substrate-free Hf0.5Zr0.5O2 film with a thickness of 6 cation layers, cut parallel to the (100) plane of the polar Pca21 crystal, polar axis c, Hf and Zr in alternate planes, 1×2 cell, bare, doped with 1 La for Hf and 1 F for O per 51 Å² cell, dopants in the middle layers by LDA on r2SCAN+rVV10 geometries (remark: not checked against measurements; its sign can depend on which middle layer the dopants took) → doping-induced change in the vacuum-level step (face with the higher undoped vacuum level minus face with the lower) -0.32 eV
substrate-free ZrO2 film with a thickness of 6 cation layers, cut parallel to the (001) plane of the polar Pca21 crystal, polarization along c, 1×2 surface cell, positive and negative polar surfaces bearing 2 OH⁻ and 2 H⁺ respectively, Sm-doped (2 on Zr sites, with 1 O vacancy, per 53 Å² cell), dopants in the surface cation layer on the positive side by r2SCAN on r2SCAN+rVV10 geometries (remark: not checked against measurements; includes a lasting rearrangement of the host; sensitive to the arrangement of H) → vacuum-level step change ΔΔE_vac (doped minus undoped, positive minus negative side of the polarisation) -0.21 eV